HSE06 predicts that Mg on Ga's site next to Zn on Ga's site in wurtzite GaN in P63mc (charge -1, spin 1/2, about C1 symmetry, nucleus: N with 2 Ga at 1.92 to 1.93 Å, 1 Zn at 2.06 Å and 1 Mg at 2.10 Å, with the most spin) has a smallest-magnitude principal value of the ¹⁴N hyperfine tensor of -9.56 MHz, an intermediate-magnitude principal value of the ¹⁴N hyperfine tensor of -9.64 MHz, a ¹⁴N hyperfine A-tensor eigenvalue with the largest absolute value of 79.0 MHz and a part of the ¹⁴N hyperfine constant a_iso due to core-electron spin polarization of -30.0 MHz.
HSE06 gives Ir on Al's site in wurtzite AlN in P63mc (charge -2, spin 1, about C3v symmetry, nucleus: N with 4 Al at 1.87 to 1.92 Å, 3.44 Å from the atom with the most spin, mean of 6 alike) a smallest-magnitude principal value of the ¹⁴N hyperfine tensor of 0.52 MHz, an intermediate-magnitude principal value of the ¹⁴N hyperfine tensor of 0.55 MHz, a ¹⁴N hyperfine A-tensor eigenvalue with the largest absolute value of 1.38 MHz and a part of the ¹⁴N hyperfine constant a_iso due to core-electron spin polarization of -0.15 MHz.
HSE06 gives a substitutional chromium impurity at the boron site in c-boron nitride (charge 0, spin 3/2, about C2v symmetry, nucleus: N with 3 B at 1.49 to 1.53 Å and 1 Cr at 1.81 Å, 1.81 Å from the atom with the most spin, mean of 2 alike) a smallest-magnitude principal value of the ¹⁴N hyperfine tensor of 0.81 MHz, an intermediate-magnitude principal value of the ¹⁴N hyperfine tensor of -2.09 MHz, a ¹⁴N hyperfine A-tensor eigenvalue with the largest absolute value of -2.92 MHz and a part of the ¹⁴N hyperfine constant a_iso due to core-electron spin polarization of -0.43 MHz.
HSE06 predicts that a substitutional chromium impurity at the silicon site in sinoite (disilicon dinitride oxide) (charge -2, spin 2, about C1 symmetry, nucleus: N with 2 Si at 1.65 Å and 1 Cr at 2.02 Å, 2.02 Å from the atom with the most spin) has a smallest-magnitude principal value of the ¹⁴N hyperfine tensor of -2.54 MHz, an intermediate-magnitude principal value of the ¹⁴N hyperfine tensor of -3.18 MHz, a ¹⁴N hyperfine A-tensor eigenvalue with the largest absolute value of -3.32 MHz and a part of the ¹⁴N hyperfine constant a_iso due to core-electron spin polarization of 0.03 MHz.
HSE06 gives a defect pair of a substitutional aluminum impurity at the zirconium site and a substitutional nitrogen impurity at the oxygen site in monoclinic zirconium dioxide (charge -1, spin 1/2, on the O site with 3 Zr at a mean 2.09 Å, about C1 symmetry, nucleus: N with 1 Al at 2.00 Å and 2 Zr at 2.20 to 2.22 Å, part of the defect and with the most spin) (remark: this charge is never the stable one) a smallest-magnitude principal value of the ¹⁴N hyperfine tensor of -17.3 MHz, an intermediate-magnitude principal value of the ¹⁴N hyperfine tensor of -17.8 MHz, a ¹⁴N hyperfine A-tensor eigenvalue with the largest absolute value of 94.5 MHz and a part of the ¹⁴N hyperfine constant a_iso due to core-electron spin polarization of -38.0 MHz.